With PBEsol, we obtain for AuV₂C in #166 a bulk modulus B of 213 GPa. Calculations on Zn₂GeTe₄ in #121 with MACE-MPA-0+D3(BJ) (machine-learned potential) yield a bulk modulus B of 32 GPa.